Calculated properties

crystal & symmetry & system & theory & remark & result \\
\hline
Ti5CuSb3 & P6_3/mcm & Pb_Sb center, substitution level 1/12 & hybrid DFT (HSE06) & - & ΔE_sub 1.35 eV \\
Fe12PdPt3 & Im-3m & - & DFT-PBEsol & - & density of states within about 0.4 eV of the Fermi energy 1.218 states/eV per atom; degree of spin polarisation around EF -32.64 %; largest local spin magnetic moment μ_spin 2.606 μB; E_MAE (easy axis > 0) 0.000 meV per atom; volumetric magnetocrystalline anisotropy Kmc (positive for easy axis, negative for easy plane) 0.000 MJ/m³; orbital part of the moment on the most strongly magnetic element 0.076 μB \\
SrMg2InGe & I4mm & - & HISS & - & density of states within about 0.4 eV of the Fermi energy 0.211 states/eV per atom \\
Ta2Sn3SSe9 & P1 & neutral V_Se center (site 9 of 9), 30-site supercell, all Δμ = 0 relative to the elemental phases & vdW-DF3-opt1 & doubtful: it includes the strain energy of another functional's geometry & E_f 1.18 eV \\